Computed values

La2Cu2AsP in C2/m, monoclinic
functional: r2SCAN
mean distance from P to its 3 nearest neighbours: 2.308 Å
mean distance from As to its 3 nearest neighbours: 2.412 Å

Ba2Sr2Au4As3P in C2, monoclinic
functional: r2SCAN
mean distance from P to its 3 nearest neighbours: 2.458 Å
mean distance from As to its 3 nearest neighbours: 2.584 Å